formula  space group  case  functional  remark  result
Li$_{2}$PtIn  #216  averaged over orientations, single crystal with fully diffuse surfaces  r2SCAN+SOC + a Boltzmann size-effect model  not checked against measurements; its bulk resistivity comes from a calculation that missed its lab check  resistivity of a 5 nm wide square wire at 295 K 28.1 μΩ·cm; resistivity of a 10 nm wide square wire at 295 K 18.6 μΩ·cm; resistivity of a 20 nm wide square wire at 295 K 13.9 μΩ·cm; resistivity of a 50 nm wide square wire at 295 K 11.1 μΩ·cm
YNi$_{4}$Si  #65  (001) top surface, current along [110], single crystal with fully diffuse surfaces, with the a axis shorter than b  r2SCAN + a Boltzmann size-effect model  not checked against measurements; its bulk resistivity comes from a calculation that missed its lab check  resistivity of a 5 nm wide square wire at 295 K 31.0 μΩ·cm; resistivity of a 10 nm wide square wire at 295 K 22.3 μΩ·cm; resistivity of a 20 nm wide square wire at 295 K 17.9 μΩ·cm
RuSb  Pnma  (100) top surface, current in that plane and perpendicular to [010], single crystal with fully diffuse surfaces  r2SCAN + a Boltzmann size-effect model  not checked against measurements; its bulk resistivity comes from a calculation that missed its lab check  resistivity of a 5 nm wide square wire at 295 K 102 μΩ·cm; resistivity of a 10 nm wide square wire at 295 K 85.9 μΩ·cm; resistivity of a 20 nm wide square wire at 295 K 78.5 μΩ·cm
hexagonal close-packed ruthenium  -  (0001) top surface, current along [11-20], single crystal with fully diffuse surfaces  r2SCAN + a Boltzmann size-effect model  not checked against measurements  resistivity of a 5 nm wide square wire at 295 K 14.7 μΩ·cm; resistivity of a 10 nm wide square wire at 295 K 11.1 μΩ·cm; resistivity of a 20 nm wide square wire at 295 K 9.09 μΩ·cm
A15 Mo$_{3}$Ge  #223  (001) top surface, current in that plane and perpendicular to [100], single crystal with fully diffuse surfaces  r2SCAN + a Boltzmann size-effect model  not checked against measurements; its bulk resistivity comes from a calculation that missed its lab check  resistivity of a 5 nm wide square wire at 295 K 34.9 μΩ·cm; resistivity of a 10 nm wide square wire at 295 K 24.6 μΩ·cm; resistivity of a 20 nm wide square wire at 295 K 19.6 μΩ·cm
Ti$_{2}$InC MAX phase  -  averaged over orientations, single crystal with fully diffuse surfaces  PBEsol + a Boltzmann size-effect model  not checked against measurements; its bulk resistivity comes from a calculation that missed its lab check  resistivity of a 5 nm wide square wire at 295 K 96.3 μΩ·cm; resistivity of a 10 nm wide square wire at 295 K 57.2 μΩ·cm; resistivity of a 20 nm wide square wire at 295 K 37.5 μΩ·cm; resistivity of a 50 nm wide square wire at 295 K 25.7 μΩ·cm
h-Al$_{2}$Ti  -  (100) top surface, current in that plane and perpendicular to [001], single crystal with fully diffuse surfaces, with the a axis shorter than b  r2SCAN + a Boltzmann size-effect model  not checked against measurements; its bulk resistivity comes from a calculation that missed its lab check  resistivity of a 5 nm wide square wire at 295 K 68.2 μΩ·cm; resistivity of a 10 nm wide square wire at 295 K 41.7 μΩ·cm; resistivity of a 20 nm wide square wire at 295 K 28.5 μΩ·cm
hcp Mg  P63/mmc  (11-20) top surface, current in that plane and perpendicular to [0001], single crystal with fully diffuse surfaces  r2SCAN + a Boltzmann size-effect model  not checked against measurements  resistivity of a 5 nm wide square wire at 295 K 25.4 μΩ·cm; resistivity of a 10 nm wide square wire at 295 K 14.9 μΩ·cm; resistivity of a 20 nm wide square wire at 295 K 9.48 μΩ·cm